Computed values

Task: estimate the PBEsol result for the band of the torsion of OH bonded to Ta (the lower in wavenumber of 2 such; one mode per cell) at the reacting site before the step Ta-O-H* + HfCl4 → Ta-O-HfCl3* + HCl (earlier: TaCl5 binds at O-H and loses Cl as HCl, then H2O replaces the grafted group's Cl with OH, releasing HCl (four times)) on α-cristobalite SiO2(101) with a single-silanol density of 4.9 nm⁻² (1.6 nm² cell) (remark: such values missed their lab check in r2SCAN+rVV10; less sure, as it couples to atoms that were held).
Answer: harmonic frequency 477 cm^-1